Computed values

With PBEsol+U, we obtain for RbZnP (11-20) (P63/mmc) (thickness t = 10.1 Å) an E_vac − E_VBM of 3.58 eV.